Computed values

amorphous La2O3, reaction La-O + H2 → La-H + H-O of one molecule with one La-O bond, at one 2.44 Å bond picked for a low transition state, with the attacked La bonded to 6 O, and the leaving O to 4 La at angles of 90°, 119° and 137° to the bond, before the molecule comes by r²SCAN+rVV10 (remark: a learned potential made the glass) → Bader charge on the attacked La atom 2.08 e, partial charge (Bader) on the leaving O -1.41 e
amorphous LaAlO<sub>3</sub> network, reaction La-O + H2 → La-H + H-O of one molecule with one La-O bond, at one 2.22 Å bond picked for a low product, with the attacked La bonded to 6 O, and the leaving O to 3 La at angles of 118° and 127° to the bond, in the product by r²SCAN+rVV10 (remark: a learned potential made the glass; the attacked bond doesn't fully break) → Bader charge on the attacked La atom 2.18 e, partial charge (Bader) on the leaving O -1.36 e, Bader charge on the attacking H atom of the molecule -0.65 e, partial charge (Bader) on the transferred H 0.62 e